Computed values

cubic BN, carriers: holes by a thermal average over PBEsol's bands (fitted to HSE06's, with spin-orbit coupling) -> holes' conductivity mass on HSE06's bands 0.740 mₑ
AgAl3Sb2Te2 (P-4m2), carriers: holes by a thermal average over PBEsol's bands (fitted to HSE06's, with spin-orbit coupling) -> holes' conductivity mass on HSE06's bands 0.479 mₑ
ZnBe3Se4 (P-43m), carriers: holes by a thermal average over PBEsol's bands (fitted to HSE06's, with spin-orbit coupling) -> holes' conductivity mass on HSE06's bands 0.671 mₑ
B3 BeTe, carriers: holes by a thermal average over PBEsol's bands (fitted to HSE06's, with spin-orbit coupling) -> holes' conductivity mass on HSE06's bands 0.400 mₑ
MoS2 (P6_3/mmc), carriers: holes by a thermal average over PBEsol's bands (fitted to HSE06's) -> holes' conductivity mass on HSE06's bands 0.633 mₑ
TmAgGeTe3 (P3m1), carriers: holes by a thermal average over PBEsol's bands (fitted to HSE06's) -> holes' conductivity mass on HSE06's bands 0.340 mₑ
chalcopyrite BeSiAs2 (I-42d), carriers: holes by a thermal average over PBEsol's bands (fitted to HSE06's, with spin-orbit coupling) -> holes' conductivity mass on HSE06's bands 0.403 mₑ